With HSE06+D3(BJ), we obtain for an O dangling bond (backed by one Si) with added H near the interface of amorphous SiO2 on monolayer MoS2 (in the amorphous SiO2, 0.5 Å away from interface 1) (remark: one site in one model; shallow levels aren't counted; a lower structure may be missing) a stable charge state q for all Fermi levels in the gap of the MoS2 monolayer of 0.00 e.